First-principles data

GeNBr, sheet by PBE => average nearest-neighbor distance 2.183 Å, out-of-plane distance between the outermost atoms 5.593 Å, unit-cell edge length a 3.328 Å, lattice parameter b 3.871 Å, Ge-site bond length averaged over the 4 nearest neighbours 2.018 Å
In<sub>2</sub>SbAsSeTe<sub>5</sub> (space group Pm, #6), +2% biaxial strain in the (001) plane, other dimensions held by PBE+D3(BJ) => average nearest-neighbor distance 2.915 Å, shortest Te–neighbor distance in the first coordination shell 2.796 Å, longest Te–X distance (X = first-shell neighbor) 3.132 Å
GaAlAsSb (space group R3m, #160), +2% biaxial strain in the (10-10) plane, other dimensions held by PBEsol => average nearest-neighbor distance 2.543 Å, shortest As–neighbor distance in the first coordination shell 2.509 Å, longest As–X distance (X = first-shell neighbor) 2.558 Å
SrCa<sub>3</sub>F<sub>8</sub> (space group Pm-3m, #221), +3% uniaxial strain along [111], other dimensions held by PBEsol => average nearest-neighbor distance 2.385 Å, shortest F–neighbor distance in the first coordination shell 2.376 Å, longest F–X distance (X = first-shell neighbor) 2.861 Å
ScInAl<sub>2</sub>O<sub>6</sub> (space group R3, #146), -3% biaxial strain in the (0001) plane, other dimensions held by PBEsol => average nearest-neighbor distance 1.883 Å, shortest O–neighbor distance in the first coordination shell 1.843 Å, longest O–X distance (X = first-shell neighbor) 2.263 Å
MgZn<sub>3</sub>O<sub>4</sub> (space group P3m1, #156), -3.6% biaxial strain in the (0001) plane, other dimensions held by PBEsol => average nearest-neighbor distance 1.925 Å, shortest Mg–neighbor distance in the first coordination shell 1.910 Å, longest Mg–X distance (X = first-shell neighbor) 1.929 Å
HgZnTe<sub>2</sub> (space group P3m1, #156), on the lattice of CdZnTe2 by PBEsol => average nearest-neighbor distance 2.680 Å, Hg-site bond length averaged over the 4 nearest neighbours 2.785 Å
C54 TiSi<sub>2</sub>, +3% uniaxial strain along [001], other dimensions held by PBE => average nearest-neighbor distance 2.593 Å, shortest Si–neighbor distance in the first coordination shell 2.583 Å, longest Si–X distance (X = first-shell neighbor) 2.809 Å
Al<sub>5</sub>P<sub>3</sub>As<sub>2</sub> (space group R3m, #160), +4.5% biaxial strain in the (0001) plane, other dimensions held by PBEsol => average nearest-neighbor distance 2.436 Å, shortest P–neighbor distance in the first coordination shell 2.402 Å, longest P–X distance (X = first-shell neighbor) 2.479 Å
CdZn2S3 (space group Imm2), +1% biaxial strain in the (100) plane, other dimensions held by PBE => average nearest-neighbor distance 2.407 Å, shortest S–neighbor distance in the first coordination shell 2.374 Å, longest S–X distance (X = first-shell neighbor) 2.582 Å
PtCoCuAl (space group P4mm, #99), on the lattice of TiCoCuAl by PBE => average nearest-neighbor distance 2.530 Å, Pt-site bond length averaged over the 13 nearest neighbours 2.755 Å
GaS, nanosheet, +3% biaxial strain in its plane by PBEsol => average nearest-neighbor distance 2.365 Å, out-of-plane distance between the outermost atoms 4.498 Å, shortest Ga–neighbor distance in the first coordination shell 2.365 Å, longest Ga–X distance (X = first-shell neighbor) 2.433 Å
Mo3ReS8 (space group Imm2), -1.5% biaxial strain in the (010) plane, other dimensions held by PBE+D3(BJ) => average nearest-neighbor distance 2.386 Å, shortest Re–neighbor distance in the first coordination shell 2.371 Å, longest Re–X distance (X = first-shell neighbor) 2.398 Å
Cr<sub>4</sub>S<sub>3</sub>Se<sub>3</sub> (space group R3, #146), +1.6% uniaxial strain along [0001], other dimensions held by r2SCAN => average nearest-neighbor distance 2.443 Å, shortest Se–neighbor distance in the first coordination shell 2.501 Å, longest Se–X distance (X = first-shell neighbor) 2.554 Å
Ti<sub>3</sub>MoSi<sub>3</sub>Ge (space group Pm, #6), +2% biaxial strain in the (001) plane, other dimensions held by PBEsol => average nearest-neighbor distance 2.574 Å, shortest Ti–neighbor distance in the first coordination shell 2.530 Å, longest Ti–X distance (X = first-shell neighbor) 3.002 Å
Li4AuF5 (space group R-3m), on the lattice of Li4AgF5 by PBE => average nearest-neighbor distance 2.078 Å, Au-site bond length averaged over the 6 nearest neighbours 2.603 Å
Ga, nanosheet by PBEsol => average nearest-neighbor distance 2.624 Å, out-of-plane distance between the outermost atoms 2.624 Å, unit-cell edge length a 2.765 Å, lattice parameter b 4.684 Å, Ga-site bond length averaged over the 3 nearest neighbours 2.688 Å
NbSe<sub>2</sub>, nanosheet by LDA => average nearest-neighbor distance 2.568 Å, out-of-plane distance between the outermost atoms 3.324 Å, unit-cell edge length a 3.390 Å, Nb-site bond length averaged over the 8 nearest neighbours 2.773 Å
Sn<sub>2</sub>Ge<sub>5</sub>Si<sub>5</sub> (space group P1, #1), +1.5% shear strain between [010] and [001] by r2SCAN => average nearest-neighbor distance 2.443 Å, shortest Ge–neighbor distance in the first coordination shell 2.402 Å, longest Ge–X distance (X = first-shell neighbor) 2.570 Å
TiSSe, nanosheet by PBEsol => average nearest-neighbor distance 2.444 Å, out-of-plane distance between the outermost atoms 3.192 Å, unit-cell edge length a 3.392 Å, lattice parameter b 5.910 Å, Ti-site bond length averaged over the 6 nearest neighbours 2.467 Å
Cu<sub>2</sub>V<sub>2</sub>O<sub>7</sub> (space group C2/m, #12), +1.12% shear strain between [100] and [010] by PBE => average nearest-neighbor distance 1.749 Å, shortest V–neighbor distance in the first coordination shell 1.685 Å, longest V–X distance (X = first-shell neighbor) 1.786 Å
WSnSe<sub>4</sub> (space group Pmn2<sub>1</sub>, #31), on the lattice of WSnS4 by rev-vdW-DF2 => average nearest-neighbor distance 2.532 Å, average Se-site bond length (first coordination sphere) 2.598 Å
GeSb<sub>2</sub>Te<sub>4</sub>, nanosheet by PBE => average nearest-neighbor distance 3.007 Å, out-of-plane distance between the outermost atoms 10.88 Å, unit-cell edge length a 4.292 Å, Ge-site bond length averaged over the 6 nearest neighbours 3.008 Å
WNbTe4, sheet, +4% biaxial strain in its plane by PBEsol => average nearest-neighbor distance 2.746 Å, out-of-plane distance between the outermost atoms 3.682 Å, shortest Te–neighbor distance in the first coordination shell 2.724 Å, longest Te–X distance (X = first-shell neighbor) 2.826 Å